Computed values

r2SCAN+rVV10 run on Pca2_1 ZrO2 (010) slab in vacuum (6 cation layers), top and bottom surfaces each with 4 adsorbed H2O per 27 Å² cell, polar direction c (remark: not checked against measurements; some molecules are loosely bound and turn easily; sensitive to the arrangement of H; the k-mesh can miss a band edge) finished: electron affinity χ referenced to the bulk CBM on the side with the higher vacuum level = 3.36 eV, E_vac − E_CBM(bulk) at the face with the lower vacuum level = 1.90 eV
one-shot HSE06 on r2SCAN+rVV10 orbitals and geometries run on unsupported 8-cation-layer Hf0.5Zr0.5O2 (011) slab cleaved from the monoclinic P21/c phase, alternating Hf/Zr planes, under +3% in-plane biaxial strain, no adsorbates (remark: not checked against measurements; the k-mesh can miss a band edge) finished: electron affinity χ referenced to the bulk CBM on the side with the higher vacuum level = 1.58 eV, E_vac − E_CBM(bulk) at the face with the lower vacuum level = 1.51 eV
HSE06 on r2SCAN+rVV10 geometries run on freestanding polar orthorhombic (Pmn2_1) HfO2 (110) slab with 4 cation layers, orientation given in the axes of a 3.4 × 5.1 × 3.8 Å cell, both faces clean (remark: not checked against measurements; the k-mesh can miss a band edge) finished: electron affinity (EA) based on the bulk conduction band edge, averaged over the top and bottom surfaces = 2.45 eV